DFT results

[r2SCAN+rVV10] Pca21 CoAsS(010) on Pa-3 PtP2(100): work of interfacial separation = 2.86 J/m², minimum interfacial distance = 2.25 Å, interfacial dipole energy = -0.28 eV
[r2SCAN+rVV10] two-layer FeCl3 slab: interlayer separation energy = 0.191 J/m², shear stiffness = 10.3 GPa/nm, spacing between the closest atomic planes of the two layers = 3.077 Å